Compound  System  Functional  Remark  (+1/0) charge transition level above the VBM of monoclinic HfO2 [eV]  Thermodynamic transition level (+1/0) below the monoclinic HfO2 CBM [eV]  +1/0 trap level above the valence band edge of amorphous SiO2 [eV]  Energy from the +1/0 transition level up to the amorphous SiO2 CBM [eV]
Hf on Si's site near the interface of monoclinic HfO2(001) on amorphous SiO2  1.6 Å from interface 2 in a-SiO2, coordinated by 4 O  HSE06  one site in one model; one charge is only metastable; includes a wider rearrangement of the stack; its depth differs with its charge; this method missed its lab check  -0.31  5.99  0.30  7.17